DFT results

LDA gives Cu3Pd5 (P4/mmm, #123) a density of states within about 0.2 eV of the Fermi energy of 1.153 states/eV per atom.
r2SCAN gives Co4WNb5 (P4/mmm, #123) (on the lattice of Nb5WMo4) a density of states within about 0.2 eV of the Fermi energy of 0.510 states/eV per atom, a degree of spin polarisation around EF of 34.07 % and a maximum spin magnetic moment on a single atom of 1.813 Bohr magnetons.
PBEsol gives NiPtRhOs (Pmmm, #47) (+3.6% biaxial strain in the (010) plane) a density of states within about 0.2 eV of the Fermi energy of 1.630 states/eV per atom, an average Fermi velocity of 2.708 10⁵ m/s, an E(ε) − E(0) of 45.06 meV atom⁻¹ and an average in-plane stress (tensile positive) of 13.84 GPa.
PBEsol+SOC gives PbLa (I41/amd, #141) a density of states within about 0.2 eV of the Fermi energy of 0.720 states/eV per atom.
LDA gives Cu2MgBaP2 (P-3m1, #164) a density of states within about 0.2 eV of the Fermi energy of 0.107 states/eV per atom.
PBEsol gives Ga2In4PtLa (P4/mmm, #123) a density of states within about 0.2 eV of the Fermi energy of 0.291 states/eV per atom.
LAK predicts that Sn4CuAuPd2 (P-3m1, #164) (remark: doubtful) has a density of states within about 0.2 eV of the Fermi energy of 0.338 states/eV per atom.
r2SCAN gives Y3B (R-3m, #166) (on the lattice of Y3C) a density of states within about 0.2 eV of the Fermi energy of 1.637 states/eV per atom and an average Fermi velocity of 1.921 10⁵ m/s.